Within r2SCAN meta-GGA, Y2InAl3 in P63/mmc is found to have a solar absorption efficiency of a flat surface of 42 %, a −Re(ε)/Im(ε) at a wavelength of 633 nm of 0.00, a reflectance (633 nm) of 54 %, a visible light transmittance of a film 10 nm thick of 18 %, a reflectance contrast between polarisations at 633 nm of 5 points and an imaginary part of the interband dielectric function averaged over 800–2500 nm of 32.9.

orthorhombic GaPdRh in #62 was studied in r2SCAN meta-GGA, where its solar absorption efficiency of a flat surface equals 37 %, its −Re(ε)/Im(ε) at a wavelength of 633 nm equals 0.31, its reflectance (633 nm) equals 63 %, its visible light transmittance of a film 10 nm thick equals 22 %, its reflectance contrast between polarisations at 633 nm equals 7 points and its imaginary part of the interband dielectric function averaged over 800–2500 nm equals 47.0.